Computed values

Q: What does r2SCAN+rVV10 give for AlB3O6 (space group P2_1)?
A: The shear modulus is 110 GPa and the tensile modulus is 260 GPa.

Task: estimate the r2SCAN+rVV10 result for LaPdBi (space group P63/mmc).
Answer: shear modulus 28 GPa and tensile modulus 76 GPa
In the lab, LaPdBi (half-Heusler, F-43m) shows a Young's modulus of 83 GPa (polycrystal, PEM).

Task: estimate the r2SCAN result for Hf2Pa2ThP5 (space group R-3m).
Answer: shear modulus 62 GPa and tensile modulus 161 GPa

Task: estimate the r2SCAN+U result for cubic perovskite FeBaO3.
Answer: shear modulus 94.9 GPa and tensile modulus 235 GPa